Simulation summary

In6GaSn2(100) slab (space group C2/m), 18.6 Å thin film | optB88-vdW (remark: doubtful) | N(E) within ~0.2 eV of EF: 0.469 states/eV per atom